Crystal & Symmetry & System & Method & Remark & Result \\
\hline
5H-CaAlSi & - & Zr at the Ca position (Zr$_{\mathrm{Ca}}$) (site 3 of 3), 1/15 substitution & LDA & - & density of states within about 0.4 eV of the Fermi level 0.341 states/eV per atom \\
BaLa2Se3 & P-3m1 & (10-10) surface, 11.3 Å film & r2SCAN & - & mean distance to the nearest neighbour 2.972 Å; distance between the film's outermost nuclei 9.914 Å; shortest distance between two atoms 2.831 Å \\
InVO4 & Cmcm & - & revTPSS & doubtful: it includes the strain energy of another functional's geometry & formation energy -1.96 eV per atom \\
La$_{3}$CuN$_{3}$ & P4/mmm, No. 123 & neutral interstitial H atom (H$_{\mathrm{i}}$), relative to the pure elements, supercell of 28 atoms & optPBE-vdW & doubtful: it includes the strain energy of another functional's geometry & formation energy -0.16 eV \\